Q: What does a learned potential give for Re$_{3}$TiW$_{6}$ (P4/mmm) (pair: Re W)?
A: The ML-potential energy change for the most favourable interchange of two atoms (ML-relaxed cells, not DFT-relaxed) is -0.08 eV and the machine-learned potential energy difference, lowest competing ordering minus the given structure, in cells relaxed by that potential and not by DFT (smallest cells, or any size if clearly below that structure) is 0.0 meV atom⁻¹.